Calculated properties

Calculations on CrSn (space group P213) with MACE-MPA-0 (machine-learned potential) (remark: not the ground state) yield a V/N of 18.5 Å³/atom. With sX-LDA, we obtain for BeLi₂Sn (space group No. 216) a V/N of 14.3 Å³/atom.